formula & space group & system & functional & remark & result \\
\hline
Ag2GaBSe4 & I-4, No. 82 & - & an optimally tuned hybrid (PBE-based) & - & optimally tuned αSR 30.2 %; spread of the WF selected for tuning 2.41 Å² \\
β-GaO(OH) & - & (001) slab & DFT-r2SCAN & may be polar & surface energy per unit area 0.9 J m⁻² \\
ordered Mg0.4Cd0.6Te0.2S0.8 & Cm, No. 8 & - & DFT-r2SCAN & - & shear modulus μ 18 GPa; elastic modulus (E) 48 GPa \\
NaSi2O4(OH) & C2/m, No. 12 & - & diffusion Monte Carlo on cohesion (with LDA's fixed nodes) & - & DMC atomization energy per atom 5.51 eV per atom \\
Pr2Sm3Sn4 & P2_1/c, No. 14 & - & DFT-r2SCAN & - & average volume per atom 31 A^3/atom \\
Gd2Ni(SO4)2(TeO3)2 & P-1, No. 2 & - & r²SCAN+U & - & energy above the convex hull of competing phases -33 meV per atom \\
delta-AuSn(20-21) & P6_3/mmc, No. 194 & - & DFT-r2SCAN & - & WF 4.4 eV \\
Sb3AsS6 & Pmc2_1, No. 26 & - & r²SCAN+rVV10 & - & bulk elastic modulus 28 GPa \\
Ru3Si & P4/mmm, No. 123 & - & DFT-r2SCAN & - & ΔEf -0.3 eV per atom \\
MgZrO3 & R3c, No. 161 & - & AFQMC on the volume (with the RPA's size correction) & - & bulk modulus from auxiliary-field quantum Monte Carlo 163.9 GPa; equilibrium volume V0 from auxiliary-field QMC 11.50 A^3/atom; AFQMC volume correction 0.1 % \\
beta-Ti3Au & - & - & DFT-PBEsol & - & mass density 8.83 g/cm^3; energy above the convex hull of competing phases -135 meV per atom; DOS at EF 0.87 per eV per atom \\
Bi2MgSnO6 & R3, No. 146 & - & DFT-HSE06 & - & computed Eg (direct) 4.48 eV; computed Eg^SOC 3.80 eV \\
Mn6Fe7(203) & C2/m, No. 12 & - & DFT-r2SCAN & - & surface energy per unit area 2.2 J m⁻² \\
BaMg2O3 & Immm, No. 71 & - & diffusion Monte Carlo on cohesion (with LDA's fixed nodes) & - & DMC atomization energy per atom 5.05 eV per atom \\
FeCo4Ga & C2/m, No. 12 & - & r²SCAN+DMFT at 600 K with a fixed double counting, paramagnetic & - & DMFT-calculated electronic gap of the paramagnet 0.0 eV; maximum instantaneous local moment along a single axis (DMFT) 2.66 Bohr magnetons; maximum persistent local moment μ_loc (one Cartesian component, paramagnetic DMFT) 2.39 Bohr magnetons \\
Gd4Te7 & P-4m2, No. 115 & - & DFT-HSE06 & - & computed bandgap energy 0.0 eV \\
Hg3AsBr3 & P-3m1, No. 164 & - & r²SCAN+rVV10 & - & bulk elastic modulus 39 GPa \\
CdMnTe2 & R3m & (0001) surface & r²SCAN+rVV10 & may be polar & surface energy per unit area 0.7 J m⁻² \\
Hf2NiGa3 & Cm & - & DFT-r2SCAN & - & mass density 10.73 g/cm^3; energy above the convex hull of competing phases 27 meV per atom; E_coh 4.88 eV per atom; DOS at EF 0.40 per eV per atom \\
CuGaOS & P2_1/c, No. 14 & - & DFT-r2SCAN & - & average volume per atom 17 A^3/atom \\
ScAuGe & P6_3mc, No. 186 & - & r²SCAN, quasi-harmonic to first order & - & r²SCAN orientation-averaged coefficient of linear thermal expansion at 300 K 12.6 ppm/K; r2SCAN average linear TEC in the range 300–1000 K 13.0 ppm/K; average Grüneisen parameter at 300 K (r2SCAN) 1.91; (∂P/∂T)_V at 300 K (r2SCAN) 4.05 MPa/K \\
NbV2O7 & Pa-3, No. 205 & - & r²SCAN+U & - & ΔEf -2.6 eV per atom \\
Pt5InSi & P4/mmm & (112) surface & DFT-r2SCAN & - & surface energy per unit area 1.6 J m⁻² \\
NbP(110) & I4_1md, No. 109 & - & DFT-r2SCAN & - & WF 3.9 eV \\